Calculated properties

When the gas-phase reaction [Zn(NEtMe)2]2 → 2 Zn(NEtMe)2 is calculated with a collision-limit estimate on ωB97M-V//PBE0-D3(BJ) (remark: not checked against measurements), the log10 of the upper-bound first-order rate constant (s⁻¹) in the high-pressure limit at 200 °C is 3.0, the log10 of the upper-bound first-order rate constant (s⁻¹) in the high-pressure limit at 300 °C is 6.1 and the log10 of the upper-bound first-order rate constant (s⁻¹) in the high-pressure limit at 400 °C is 8.2.
We ran a collision-limit estimate on PBE0-D3(BJ) on the gas-phase reaction TiF4(NH2Me) → TiF4 + MeNH2 (remark: not checked against measurements) and found that its log10 of the upper-bound first-order rate constant (s⁻¹) in the high-pressure limit at 200 °C is 8.4, its log10 of the upper-bound first-order rate constant (s⁻¹) in the high-pressure limit at 300 °C is 10.0 and its log10 of the upper-bound first-order rate constant (s⁻¹) in the high-pressure limit at 400 °C is 11.1.
When the gas-phase reaction SnMe3(hfac) → SnMe3 + hfac (hfac: hexafluoroacetylacetonato) is calculated with a collision-limit estimate on ωB97M(2)//PBE0-D3(BJ) (remark: not checked against measurements), the log10 of the upper-bound first-order rate constant (s⁻¹) in the high-pressure limit at 200 °C is -19.9, the log10 of the upper-bound first-order rate constant (s⁻¹) in the high-pressure limit at 300 °C is -12.9 and the log10 of the upper-bound first-order rate constant (s⁻¹) in the high-pressure limit at 400 °C is -8.0.
We ran a collision-limit estimate on CCSD(T)//PBE0-D3(BJ) on the gas-phase reaction PCl2(NCO) → PCl2 + NCO (remark: not checked against measurements) and found that its log10 of the upper-bound first-order rate constant (s⁻¹) in the high-pressure limit at 200 °C is -19.6, its log10 of the upper-bound first-order rate constant (s⁻¹) in the high-pressure limit at 300 °C is -13.0 and its log10 of the upper-bound first-order rate constant (s⁻¹) in the high-pressure limit at 400 °C is -8.4.
When the gas-phase reaction NbBr → Nb + Br is calculated with a collision-limit estimate on ωB97M(2)//PBE0-D3(BJ) (remark: not checked against measurements; spin-orbit coupling is treated only roughly), the log10 of the upper-bound first-order rate constant (s⁻¹) in the high-pressure limit at 200 °C is -27.3, the log10 of the upper-bound first-order rate constant (s⁻¹) in the high-pressure limit at 300 °C is -20.0 and the log10 of the upper-bound first-order rate constant (s⁻¹) in the high-pressure limit at 400 °C is -14.9.
We ran a collision-limit estimate on CCSD(T)//PBE0-D3(BJ) on the gas-phase reaction PtI → Pt + I (remark: not checked against measurements; spin-orbit coupling is treated only roughly; a ground state's spin is unsure; the program warned about an electronic state) and found that its log10 of the upper-bound first-order rate constant (s⁻¹) in the high-pressure limit at 200 °C is -9.6, its log10 of the upper-bound first-order rate constant (s⁻¹) in the high-pressure limit at 300 °C is -5.4 and its log10 of the upper-bound first-order rate constant (s⁻¹) in the high-pressure limit at 400 °C is -2.4.
When the gas-phase reaction Y(thd)3 → Y(thd)2 + thd (thd: 2,2,6,6-tetramethyl-3,5-heptanedionato) is calculated with a collision-limit estimate on r²SCAN-D4//PBE0-D3(BJ) (remark: not checked against measurements; the functionals disagree widely; the program warned about an electronic state), the log10 of the upper-bound first-order rate constant (s⁻¹) in the high-pressure limit at 200 °C is -32.9, the log10 of the upper-bound first-order rate constant (s⁻¹) in the high-pressure limit at 300 °C is -23.4 and the log10 of the upper-bound first-order rate constant (s⁻¹) in the high-pressure limit at 400 °C is -16.8.
We ran a collision-limit estimate on ωB97M-V//PBE0-D3(BJ) on the gas-phase reaction [Mo(NH2)4]2 → 2 Mo(NH2)4 (remark: not checked against measurements; the functionals disagree widely; spin-contaminated) and found that its log10 of the upper-bound first-order rate constant (s⁻¹) in the high-pressure limit at 200 °C is 2.0, its log10 of the upper-bound first-order rate constant (s⁻¹) in the high-pressure limit at 300 °C is 5.2 and its log10 of the upper-bound first-order rate constant (s⁻¹) in the high-pressure limit at 400 °C is 7.4.
We ran a collision-limit estimate on r²SCAN-D4//PBE0-D3(BJ) on the gas-phase reaction HfCl(NH2)3 → HfCl(NH2)2 + NH2 (remark: not checked against measurements) and found that its log10 of the upper-bound first-order rate constant (s⁻¹) in the high-pressure limit at 200 °C is -28.4, its log10 of the upper-bound first-order rate constant (s⁻¹) in the high-pressure limit at 300 °C is -20.3 and its log10 of the upper-bound first-order rate constant (s⁻¹) in the high-pressure limit at 400 °C is -14.6.
We ran a collision-limit estimate on ωB97M-V//PBE0-D3(BJ) on the gas-phase reaction SnCl4(PMe3) → SnCl4 + PMe3 (remark: not checked against measurements) and found that its log10 of the upper-bound first-order rate constant (s⁻¹) in the high-pressure limit at 200 °C is 9.3, its log10 of the upper-bound first-order rate constant (s⁻¹) in the high-pressure limit at 300 °C is 10.8 and its log10 of the upper-bound first-order rate constant (s⁻¹) in the high-pressure limit at 400 °C is 11.9.
When the gas-phase reaction [In(NH2)3]2 → 2 In(NH2)3 is calculated with a collision-limit estimate on ωB97M-V//PBE0-D3(BJ) (remark: not checked against measurements), the log10 of the upper-bound first-order rate constant (s⁻¹) in the high-pressure limit at 200 °C is -2.5, the log10 of the upper-bound first-order rate constant (s⁻¹) in the high-pressure limit at 300 °C is 1.3 and the log10 of the upper-bound first-order rate constant (s⁻¹) in the high-pressure limit at 400 °C is 4.0.
When the gas-phase reaction SeH(NMe2) → SeH + NMe2 is calculated with a collision-limit estimate on r²SCAN-D4//PBE0-D3(BJ) (remark: not checked against measurements), the log10 of the upper-bound first-order rate constant (s⁻¹) in the high-pressure limit at 200 °C is -1.7, the log10 of the upper-bound first-order rate constant (s⁻¹) in the high-pressure limit at 300 °C is 1.7 and the log10 of the upper-bound first-order rate constant (s⁻¹) in the high-pressure limit at 400 °C is 4.2.
We ran a collision-limit estimate on CCSD(T)//PBE0-D3(BJ) on the gas-phase reaction P(SiMe3)3 → P(SiMe3)2 + SiMe3 (remark: not checked against measurements) and found that its log10 of the upper-bound first-order rate constant (s⁻¹) in the high-pressure limit at 200 °C is -15.8, its log10 of the upper-bound first-order rate constant (s⁻¹) in the high-pressure limit at 300 °C is -9.4 and its log10 of the upper-bound first-order rate constant (s⁻¹) in the high-pressure limit at 400 °C is -5.0.
We ran a collision-limit estimate on ωB97M(2)//PBE0-D3(BJ) on the gas-phase reaction Y(MeCp)3 → Y(MeCp)2 + MeCp (remark: not checked against measurements) and found that its log10 of the upper-bound first-order rate constant (s⁻¹) in the high-pressure limit at 200 °C is -22.5, its log10 of the upper-bound first-order rate constant (s⁻¹) in the high-pressure limit at 300 °C is -14.9 and its log10 of the upper-bound first-order rate constant (s⁻¹) in the high-pressure limit at 400 °C is -9.5.
When the gas-phase reaction Ga(hfac) → Ga + hfac (hfac: hexafluoroacetylacetonato) is calculated with a collision-limit estimate on ωB97M(2)//PBE0-D3(BJ) (remark: not checked against measurements), the log10 of the upper-bound first-order rate constant (s⁻¹) in the high-pressure limit at 200 °C is -32.1, the log10 of the upper-bound first-order rate constant (s⁻¹) in the high-pressure limit at 300 °C is -23.4 and the log10 of the upper-bound first-order rate constant (s⁻¹) in the high-pressure limit at 400 °C is -17.3.
We ran a collision-limit estimate on r²SCAN-D4//PBE0-D3(BJ) on the gas-phase reaction BiMe2 → BiMe + Me (remark: not checked against measurements) and found that its log10 of the upper-bound first-order rate constant (s⁻¹) in the high-pressure limit at 200 °C is 0.5, its log10 of the upper-bound first-order rate constant (s⁻¹) in the high-pressure limit at 300 °C is 3.4 and its log10 of the upper-bound first-order rate constant (s⁻¹) in the high-pressure limit at 400 °C is 5.4.
When the gas-phase reaction Hf(OMe)3(OEt) → Hf(OMe)2(OEt) + OMe is calculated with a collision-limit estimate on ωB97M-V//PBE0-D3(BJ) (remark: not checked against measurements), the log10 of the upper-bound first-order rate constant (s⁻¹) in the high-pressure limit at 200 °C is -33.5, the log10 of the upper-bound first-order rate constant (s⁻¹) in the high-pressure limit at 300 °C is -24.1 and the log10 of the upper-bound first-order rate constant (s⁻¹) in the high-pressure limit at 400 °C is -17.5.
When the gas-phase reaction Fe(Me-amd)2 → Fe(Me-amd) + Me-amd (Me-amd: N,N'-dimethylacetamidinato) is calculated with a collision-limit estimate on ωB97M(2)//PBE0-D3(BJ) (remark: not checked against measurements; a ground state's spin is unsure), the log10 of the upper-bound first-order rate constant (s⁻¹) in the high-pressure limit at 200 °C is -25.4, the log10 of the upper-bound first-order rate constant (s⁻¹) in the high-pressure limit at 300 °C is -17.5 and the log10 of the upper-bound first-order rate constant (s⁻¹) in the high-pressure limit at 400 °C is -12.0.
We ran a collision-limit estimate on ωB97M-V//PBE0-D3(BJ) on the gas-phase reaction SiCl3I → SiCl2I + Cl (remark: not checked against measurements) and found that its log10 of the upper-bound first-order rate constant (s⁻¹) in the high-pressure limit at 200 °C is -31.7, its log10 of the upper-bound first-order rate constant (s⁻¹) in the high-pressure limit at 300 °C is -23.1 and its log10 of the upper-bound first-order rate constant (s⁻¹) in the high-pressure limit at 400 °C is -17.0.
When the gas-phase reaction HfCp2Br2 → HfCp2Br + Br is calculated with a collision-limit estimate on r²SCAN-D4//PBE0-D3(BJ) (remark: not checked against measurements), the log10 of the upper-bound first-order rate constant (s⁻¹) in the high-pressure limit at 200 °C is -24.4, the log10 of the upper-bound first-order rate constant (s⁻¹) in the high-pressure limit at 300 °C is -17.1 and the log10 of the upper-bound first-order rate constant (s⁻¹) in the high-pressure limit at 400 °C is -12.1.
We ran a collision-limit estimate on ωB97M(2)//PBE0-D3(BJ) on the gas-phase reaction PCl2(OMe) → PCl2 + OMe (remark: not checked against measurements) and found that its log10 of the upper-bound first-order rate constant (s⁻¹) in the high-pressure limit at 200 °C is -21.8, its log10 of the upper-bound first-order rate constant (s⁻¹) in the high-pressure limit at 300 °C is -14.7 and its log10 of the upper-bound first-order rate constant (s⁻¹) in the high-pressure limit at 400 °C is -9.7.
When the gas-phase reaction AlCl2(OMe) → AlCl2 + OMe is calculated with a collision-limit estimate on r²SCAN-D4//PBE0-D3(BJ) (remark: not checked against measurements), the log10 of the upper-bound first-order rate constant (s⁻¹) in the high-pressure limit at 200 °C is -30.0, the log10 of the upper-bound first-order rate constant (s⁻¹) in the high-pressure limit at 300 °C is -21.6 and the log10 of the upper-bound first-order rate constant (s⁻¹) in the high-pressure limit at 400 °C is -15.6.
When the gas-phase reaction [RuCp(CO)2]2 → 2 RuCp(CO)2 is calculated with a collision-limit estimate on ωB97M-V//PBE0-D3(BJ) (remark: not checked against measurements; unsure, as CCSD(T) disagrees), the log10 of the upper-bound first-order rate constant (s⁻¹) in the high-pressure limit at 200 °C is 0.7, the log10 of the upper-bound first-order rate constant (s⁻¹) in the high-pressure limit at 300 °C is 4.2 and the log10 of the upper-bound first-order rate constant (s⁻¹) in the high-pressure limit at 400 °C is 6.6.
We ran a collision-limit estimate on ωB97M-V//PBE0-D3(BJ) on the gas-phase reaction InH3(OMe2) → InH3 + Me2O (remark: not checked against measurements) and found that its log10 of the upper-bound first-order rate constant (s⁻¹) in the high-pressure limit at 200 °C is 10.0, its log10 of the upper-bound first-order rate constant (s⁻¹) in the high-pressure limit at 300 °C is 11.1 and its log10 of the upper-bound first-order rate constant (s⁻¹) in the high-pressure limit at 400 °C is 11.8.
When the gas-phase reaction [PbMe2]2 → 2 PbMe2 is calculated with a collision-limit estimate on ωB97M-V//PBE0-D3(BJ) (remark: not checked against measurements), the log10 of the upper-bound first-order rate constant (s⁻¹) in the high-pressure limit at 200 °C is 12.6.
We ran a collision-limit estimate on PBE0-D3(BJ) on the gas-phase reaction InMe3(thf) → InMe3 + THF (thf: tetrahydrofuran) (remark: not checked against measurements) and found that its log10 of the upper-bound first-order rate constant (s⁻¹) in the high-pressure limit at 200 °C is 12.5.
When the gas-phase reaction BHBr2 → BBr2 + H is calculated with a collision-limit estimate on CCSD(T)//PBE0-D3(BJ) (remark: not checked against measurements), the log10 of the upper-bound first-order rate constant (s⁻¹) in the high-pressure limit at 200 °C is -30.9, the log10 of the upper-bound first-order rate constant (s⁻¹) in the high-pressure limit at 300 °C is -22.6 and the log10 of the upper-bound first-order rate constant (s⁻¹) in the high-pressure limit at 400 °C is -16.7.
We ran a collision-limit estimate on ωB97M-V//PBE0-D3(BJ) on the gas-phase reaction InF3(py) → InF3 + pyridine (py: pyridine) (remark: not checked against measurements) and found that its log10 of the upper-bound first-order rate constant (s⁻¹) in the high-pressure limit at 200 °C is 0.2, its log10 of the upper-bound first-order rate constant (s⁻¹) in the high-pressure limit at 300 °C is 3.1 and its log10 of the upper-bound first-order rate constant (s⁻¹) in the high-pressure limit at 400 °C is 5.2.
We ran a collision-limit estimate on r²SCAN-D4//PBE0-D3(BJ) on the gas-phase reaction WOF4(OMe2) → WOF4 + Me2O (remark: not checked against measurements) and found that its log10 of the upper-bound first-order rate constant (s⁻¹) in the high-pressure limit at 200 °C is 8.6, its log10 of the upper-bound first-order rate constant (s⁻¹) in the high-pressure limit at 300 °C is 10.2 and its log10 of the upper-bound first-order rate constant (s⁻¹) in the high-pressure limit at 400 °C is 11.3.
When the gas-phase reaction Ga(allyl) → Ga + allyl is calculated with a collision-limit estimate on PBE0-D3(BJ) (remark: not checked against measurements), the log10 of the upper-bound first-order rate constant (s⁻¹) in the high-pressure limit at 200 °C is -7.9, the log10 of the upper-bound first-order rate constant (s⁻¹) in the high-pressure limit at 300 °C is -3.7 and the log10 of the upper-bound first-order rate constant (s⁻¹) in the high-pressure limit at 400 °C is -0.8.
We ran a collision-limit estimate on r²SCAN-D4//PBE0-D3(BJ) on the gas-phase reaction SeHMe → SeMe + H (remark: not checked against measurements) and found that its log10 of the upper-bound first-order rate constant (s⁻¹) in the high-pressure limit at 200 °C is -18.2, its log10 of the upper-bound first-order rate constant (s⁻¹) in the high-pressure limit at 300 °C is -12.2 and its log10 of the upper-bound first-order rate constant (s⁻¹) in the high-pressure limit at 400 °C is -8.0.
We ran a collision-limit estimate on CCSD(T)//PBE0-D3(BJ) on the gas-phase reaction PtMe2(tmeda) → PtMe2 + tmeda (tmeda: tetramethylethylenediamine) (remark: not checked against measurements) and found that its log10 of the upper-bound first-order rate constant (s⁻¹) in the high-pressure limit at 200 °C is -4.4, its log10 of the upper-bound first-order rate constant (s⁻¹) in the high-pressure limit at 300 °C is -0.1 and its log10 of the upper-bound first-order rate constant (s⁻¹) in the high-pressure limit at 400 °C is 2.8.